DFT results

## Al5GaN6 (P31m), C substituting for N (site 2 of 3), 5.56% C
GGA-PBE results
lattice constant a: 5.476 Å
lattice constant c: 5.049 Å
mean distance from the doped site to its 4 nearest neighbours: 1.971 Å
change in volume per atom: 0.995 %

## Al3In2GaTe3Se3, sheet
revPBE results
theoretical band gap: 2.0 eV

## YB4 (P4/mbm), Se substituting for B (site 2 of 3), 1 in 32
DFT-LDA results
lattice constant a: 7.066 Å
lattice constant c: 4.075 Å
mean distance from the doped site to its 5 nearest neighbours: 2.053 Å
change in volume per atom: 4.453 %

## Hf2AgCd (P4mm, #99), neutral interstitial Cd, -1.5% biaxial (001) strain, 32-atom supercell, elemental reference states
MACE-MPA-0 (machine-learned potential) results
formation energy: 2.9 eV